Computed values

Compound; Symmetry; System; Theory; E_vac − E_F [eV]
Hf2TaSn2Se10; C2/m; sheet, 1 layer; r2SCAN; 5.5
Rh2Au3Zn4; P-3m1; (11-20) surface, 8.6 Å film; r²SCAN+SOC; 4.8